Calculated properties

## VFeSi₄ [#180]
r2SCAN results
maximum on-site magnetic moment: 1.31 μ_B
saturation magnetization: 0.16 T
abs(P(E_F)): 100 %
energetic preference for ferromagnetism over the lowest-lying alternative ordering: 18 meV per magnetic atom

## ordered Mg₀.₃₇₅Cd₀.₆₂₅Se₂ [#1]
r2SCAN+rVV10 results
volume: 23.6 Å³ per atom